At the r2SCAN+rVV10 level, iPrOH adsorbed on bare rutile SnO2(110) (molecular adsorption, coverage 0.78 nm⁻²) shows a shortest bond from adsorbate O to surface Sn of 2.15 Å, a shortest hydrogen bond (O-H···O, from the adsorbate's H to the acceptor) of 1.47 Å, a largest change in O-H bond length on adsorption of 0.099 Å and a largest change in C-O bond length on adsorption of 0.036 Å.